Simulation summary

Formula	Space group	Method	Remark	Formation energy [eV per atom]
Sc3Ti3FeBi2	P-62m	DFT (PBEsol)	-	-0.41
Pb2CdTe3	Immm	hybrid DFT (HSE06)	doubtful: it includes the strain energy of another functional's geometry	-0.43